compound  space group  system  method  remark  mean density of states in a window of roughly ±0.4 eV centred on E_F [states/eV per atom]
Sc2Pd9Te  P4/mmm  -  HSEsol  -  0.383
orthorhombic tin(II) sulfide  Amm2, orthorhombic  -  optPBE-vdW  -  0.058
D019 Mg3Y  P63/mmc  neutral H interstitial, 24-atom cell  LDA  -  0.717
Ca2MgPd3As4  P-4m2  Pt substituting for Pd (4-fold site), 1 in 12  TM  -  0.363
tetragonal PtAu2  I4/mmm, tetragonal  -  r2SCAN  -  0.430
Ta3V4Sn  P4/mmm  neutral Sn-on-V antisite, 32-atom cell  r²SCAN+SOC  -  1.025
monoclinic Ni2CuTe2S4  Cm, monoclinic  -  r²SCAN+rVV10  -  0.524
cubic Au12Ge  Im-3, cubic  gallium atom occupying a gold lattice site (Ga_Au), sublattice concentration 1/24  HSE12s  -  0.263
3R-LiTiS2  R-3m  Br substituting for S, 12.5% Br  r2SCAN  -  0.547
trigonal Mg3La3AuIn2  P31m, trigonal  neutral indium vacancy (V_In), 27-site supercell  AM05  -  0.854
tetragonal Be12W  I4/mmm, tetragonal  -  LDA  -  0.150
cubic NbPtCu4  F-43m, cubic  neutral platinum vacancy (V_Pt), 24-site supercell  rMS-RPBEl  doubtful: the average over energy may be far from the value at the Fermi level itself, and can even change the other way  0.508